First-principles data

According to r2SCAN+rVV10, Ca20PbHgSn6As6Se18 (P-3m1) has a density of 4.64 g/cm³, a formation energy ΔE_cp relative to the most competing phases of 10 meV/atom, an E_coh of 4.35 eV atom⁻¹ and a total DOS at the Fermi energy of 0.03 per eV per atom.